Calculated properties

PuNi3-type PrNi3; r2SCAN meta-GGA; formation energy -0.23 eV/atom
monoclinic Y4Mg5Ni2 (space group P2/m); r2SCAN meta-GGA; formation energy -0.17 eV/atom
TlAlP2O7 (space group P21/c); r2SCAN meta-GGA; formation energy -2.50 eV/atom
monoclinic YSc2Mg8 (space group C2/m); r2SCAN meta-GGA; formation energy -0.01 eV/atom
cubic MgNiRuSn (space group F-43m); r2SCAN meta-GGA; formation energy -0.19 eV/atom
MnFeRuAs (space group F-43m); r2SCAN meta-GGA; formation energy -0.06 eV/atom
monoclinic LiNiUSe3 (space group P2_1/m); r2SCAN meta-GGA; formation energy -1.17 eV/atom
HfMn2Ga4 (space group I4/mmm); r2SCAN meta-GGA; formation energy -0.29 eV/atom
orthorhombic Ra2SrBi2 (space group Cmc2_1); r2SCAN+rVV10; formation energy -1.05 eV/atom
orthorhombic Ta4Pd (space group Fmmm); r2SCAN meta-GGA; formation energy -0.12 eV/atom
orthorhombic Hf(O2)(SO4) (space group Pnma); r2SCAN meta-GGA; formation energy -2.03 eV/atom
monoclinic RaCoTeO6 (space group C2); r2SCAN+U; formation energy -1.67 eV/atom
hexagonal ZrPtGa (space group P-62m); r2SCAN meta-GGA; formation energy -1.07 eV/atom
orthorhombic Ba2Ir4Si5 (space group Cmcm); r2SCAN meta-GGA; formation energy -0.83 eV/atom
Tb5NiPb3 (space group P63/mcm); r2SCAN meta-GGA; formation energy -0.68 eV/atom
orthorhombic Mg2GaCrN4 (space group Pmn2_1); r2SCAN meta-GGA; formation energy -0.75 eV/atom
cubic Mo3RhN (space group Pm-3m); r2SCAN meta-GGA; formation energy -0.17 eV/atom
Zr3NiRu2Ga3 (space group P-62m); r2SCAN meta-GGA; formation energy -0.67 eV/atom
triclinic C14H14N2O2S (space group P-1); r2SCAN+rVV10; formation energy -0.10 eV/atom
tetragonal Pd8Se (space group I4/mmm); r2SCAN meta-GGA; formation energy -0.02 eV/atom
tetragonal NdMg12 (space group I4/mmm); r2SCAN meta-GGA; formation energy -0.06 eV/atom
Ag2Au3Zn7 (space group P2/m); r2SCAN meta-GGA; formation energy -0.08 eV/atom
tetragonal LiTl2AgSe4 (space group I-4); r2SCAN+rVV10; formation energy -0.46 eV/atom
EuMn2As2 (space group P-3m1); r2SCAN meta-GGA; formation energy -0.94 eV/atom
inverse spinel NiCo2O4 (space group Imma); r2SCAN+U; formation energy -1.21 eV/atom
orthorhombic SrCa2Rh (space group Pnma); r2SCAN meta-GGA; formation energy -0.25 eV/atom
Nb2Ni2Au (space group P4/mbm); r2SCAN meta-GGA; formation energy -0.19 eV/atom
tetragonal K3AgF4 (space group I4/mmm); r2SCAN meta-GGA; formation energy -2.47 eV/atom
Na2AuAsI6 (space group R3); r2SCAN+rVV10; formation energy -0.61 eV/atom
monoclinic BaGeS2 (space group P2_1/c); r2SCAN+rVV10; formation energy -1.42 eV/atom
tetragonal SrSnSe2 (space group P4/mmm); r2SCAN+rVV10; formation energy -1.40 eV/atom
trigonal LiSrInF6 (space group P312); r2SCAN meta-GGA; formation energy -3.36 eV/atom